DFT results

r²SCAN+rVV10 run on wurtzite Al0.67Sc0.33N(0001) film sandwiched between two Mo(110) electrodes under short-circuit boundary conditions, 8 cation planes thick, ordered alloy with zigzag chains of the rarer cation, bcc Mo strained to fit the film, abrupt single-domain model, with Al in place of all the outermost cations at its top interface, polarized away from the top interface, at the interface that the polarization points away from (remark: not checked against measurements) finished: surface density of contacts between the film's N and the electrode's Mo = 20.5 per nm², shortest contact distance between film N and electrode Mo atoms = 2.18 angstrom, mean contact distance d(N_film–Mo_electrode) = 2.39 angstrom, surface density of contacts between the film's Al and the electrode's Mo = 22.9 per nm², shortest contact distance between film Al and electrode Mo atoms = 2.63 angstrom, mean contact distance d(Al_film–Mo_electrode) = 2.92 angstrom